DFT results

Pb3Po2Se (P-3m1), start: r²SCAN by GW (G₀W₀@r²SCAN) => calculated electronic band gap 0.75 eV
Hg2Ge2O5 (C2) by HSE => calculated minimum direct energy gap 3.97 eV